Simulation summary

Crystal  Space group  System  Theory  Remark  Result
MoOBr2  C2/m  +1.2% biaxial strain in the (100) plane  r²SCAN+rVV10  -  density of electronic states g(E) within roughly 0.2 eV on either side of the Fermi level 0.397 states/eV per atom; strain-induced change in total energy 5.228 meV per atom; half-trace of the in-plane stress tensor (compression negative) 3.181 GPa
rhombohedral NiO3V  R-3  -  GGA-PBEsol  doubtful  lowest zone-center optical phonon frequency (negative if imaginary) 180.4 cm-1
C5FeO5  C2/c  at 1.5 GPa  DD-PBE0  -  calculated minimum vertical band gap 6.561 eV
tetragonal CrIr6V  P4/mmm  -  SevenNet-l3i5 (machine-learned potential)  -  C44 219.0 GPa; polycrystalline Poisson's ratio ν (Hill average) 0.280; polycrystalline longitudinal sound velocity 5.451 km s⁻¹; transverse sound velocity v_t of the polycrystalline aggregate 3.015 km s⁻¹; Θ_D (elastic) 414.4 K
Hg2SiTe4  I-42m  -  vdW-DF2  -  polycrystalline shear modulus in the Voigt-Reuss-Hill approximation 10.40 GPa; Hill Young's modulus E_H 27.93 GPa; C11 43.29 GPa; C12 15.17 GPa; C13 28.15 GPa
hexagonal Mg2O5Sc2  P63/mmc  [1-100] axis strained uniaxially by -4.5%  rigid-ion Morse (force field)  -  atomic volume 12.4 Å³/atom
rhombohedral Br3Cs  R-3m  -  DD-r²SCANH  -  calculated energy gap 5.32 eV
monoclinic ordered K0.5Rb0.5CdSbCl6  C2  in the KRbCd2Ir2Cl12 lattice  r²SCAN  doubtful  reciprocal of the direction-averaged inverse hole effective mass 4.229 m₀